Calculated properties

| Crystal | Case | Theory | Remark | Result |
|---|---|---|---|---|
| amorphous SiO2 with 4.1 OH/nm² | reaction C3H9Si* + H2O → C3H10OSi + H* at a full inhibitor layer of (dimethylamino)trimethylsilane (bound by SiMe3(NMe2) + H* → SiC3H9* + C2H7N; 2.8 per nm²), 1.45 nm² supercell | optB88-vdW//r²SCAN+rVV10 | r2SCAN+rVV10 missed its lab check on layers' densities and losses; one patch of a glass that a learned potential made; the slab has a lower form | energy barrier with respect to the adsorbed state 1.71 eV; transition-state energy referenced to the reactants at infinite separation 1.14 eV; reaction energy from the separated reactants to the adsorbed products -0.18 eV; overall energy change of reaction from isolated reactants to isolated products 0.51 eV; byproduct desorption energy, E_des 0.69 eV |
| H/Si(100)-(2×1) at one H per dimer atom | reaction butanal → C4H8O(H)* (in which the surface's Si-H bond parts, with what it took from the surface in brackets), 1.18 nm² supercell | rev-vdW-DF2//r²SCAN+rVV10 | r2SCAN+rVV10 missed its lab check on barriers | energy barrier with respect to the adsorbed state 1.14 eV; transition-state energy referenced to the reactants at infinite separation 0.81 eV |